Calculated properties

r²SCAN gives Sn2AlAu5 (No. 12) an occupation n_5d per Au atom of 9.7, a centroid of the occupied Au 5d PDOS (E_F = 0) of -4.90 eV, an occupation n_3p per Al atom of 2.2, a centroid of the occupied Al 3p PDOS (E_F = 0) of -4.29 eV, an occupation n_5s per Sn atom of 1.8 and a centroid of the occupied Sn 5s PDOS (E_F = 0) of -6.90 eV.
r²SCAN predicts that Ru5TaSc2Si2 (No. 127) has an occupation n_3p per Si atom of 2.7 and a centroid of the occupied Si 3p PDOS (E_F = 0) of -4.20 eV.
r²SCAN+U predicts that Ag5Cr2F12 (C2/m) has an occupation n_4d per Ag atom of 9.8, a centre of gravity of the occupied Ag 4d states with respect to the top of the valence band of -1.30 eV, an occupation n_3d per Cr atom of 3.9, a centre of gravity of the occupied Cr 3d states with respect to the top of the valence band of -3.41 eV, an occupation n_2p per F atom of 5.6 and a centre of gravity of the occupied F 2p states with respect to the top of the valence band of -4.61 eV.
r²SCAN predicts that Ba3Ca5 (Cmmm) has an occupation n_5p per Ba atom of 6.0 and a centroid of the occupied Ba 5p PDOS (E_F = 0) of -14.48 eV.
r²SCAN predicts that GaSc5Si2 (No. 140) has an occupation n_3p per Si atom of 3.3 and a centroid of the occupied Si 3p PDOS (E_F = 0) of -2.81 eV.
r²SCAN predicts that Bi4O5Br2 (No. 4) has an occupation n_4p per Br atom of 5.6 and a centre of gravity of the occupied Br 4p states with respect to the top of the valence band of -1.04 eV.
r²SCAN+rVV10 gives HgSrCsI5 (No. 15) an occupation n_5p per Cs atom of 6.0, a centre of gravity of the occupied Cs 5p states with respect to the top of the valence band of -7.14 eV, an occupation n_5d per Hg atom of 10, a centre of gravity of the occupied Hg 5d states with respect to the top of the valence band of -5.86 eV, an occupation n_5p per I atom of 5.6 and a centre of gravity of the occupied I 5p states with respect to the top of the valence band of -1.02 eV.
r²SCAN gives Sc5Mg4Al (P4/mmm) an occupation n_3d per Sc atom of 2.1, a centroid of the occupied Sc 3d PDOS (E_F = 0) of -1.02 eV, an occupation n_3p per Al atom of 2.7 and a centroid of the occupied Al 3p PDOS (E_F = 0) of -2.25 eV.